Crystal  Case  Functional  Remark  ¹¹⁵In NMR quadrupolar coupling parameter C_Q [MHz]  EFG asymmetry parameter η
amorphous InGaZnO4 of low density (5.53 g/cm³)  In atom (bonded to 6 O at 2.06 to 2.60 Å), defect-free, quenched sample 2  r²SCAN  such values missed their lab check, which had only other elements; a learned potential made the glass  -167  0.57